Computed values

Calculations on lithium and titanium co-doped GaN, rocksalt phase, at 2.08% and 4.17% of the cation sites, respectively (stress-free, one quasi-random Ga45Ti2LiN48 cell) with r2SCAN+rVV10 yield an effective coordination number of gallium of 6.0, an average first-shell bond length of Ga of 2.103 Å, an effective coordination number of lithium of 6.0, an average first-shell bond length of Li of 2.212 Å, an effective coordination number of titanium of 5.9 and an average first-shell bond length of Ti of 2.079 Å. With r2SCAN+rVV10, we obtain for wurtzite GaN doped with 16.7% Cr on the cation sites (stress-free, one quasi-random Ga40Cr8N48 cell) an effective coordination number of gallium of 4.0, an average first-shell bond length of Ga of 1.945 Å, an effective coordination number of chromium of 4.0, an average first-shell bond length of Cr of 1.956 Å, an effective coordination number of nitrogen of 4.0 and an average first-shell bond length of N of 1.947 Å.